Computed values

Formula  Space group  Case  Method  Remark  Result
Zn2SnSe4  #121  -  ωB97X  -  calculated band gap Eg 6.28 eV
ordered CaS0.8Se0.2  #12  +2.25% shear strain between [001] and [010]  r²SCAN  doubtful  electron effective mass m* 0.42 m₀